DFT results

Crystal; Case; Method; Remark; Result
OH-terminated amorphous SiO2 (4.1 OH nm⁻²); "reaction O-H* + Ru(tmm)(CO)3 → O-Ru(CO)3(tmm·H)* (Ru(tmm)(CO)3 = tricarbonyl(trimethylenemethane)ruthenium) at a full inhibitor layer of (tert-butyl)(dimethylamino)dimethylsilane (bound by SiMe2(tBu)(NMe2) + H* → SiC6H15* + C2H7N; 2.1 per nm²), 1.45 nm² of surface per supercell"; HSE06-D3(BJ)//r2SCAN+rVV10; "not checked against measurements; from a constrained structure, not a true saddle; one patch of a glass that a learned potential made; the slab has a lower form"; "ΔETS (vs. separated reactants) 1.26 eV; Ea from the adsorbed state 1.95 eV; transition-state destabilization by the inhibitor (positive if raised), inhibited minus uninhibited surface at their respective best sites 1.14 eV"
amorphous SiO2 with one OH group to six Si (modelled as Si36O75H6); reaction Si-OH + H2 → Si-H + H2O of one molecule with one Si-OH bond, at one 1.62 Å bond picked for a low transition state, with the attacked Si bonded to 4 O, and the leaving O to 1 H and 1 Si at an angle of 114° to the bond; r2SCAN on r2SCAN+rVV10 geometries; "barely checked against measurements; the glass is a bond-switching model; probably about 0.2 eV too low, to judge by coupled cluster on molecules; the highest of 2 saddles"; "ΔE‡ (relative to the separated gas molecule and glass) 2.30 eV; E_act with respect to the molecule's most favorable state next to the bond 2.34 eV"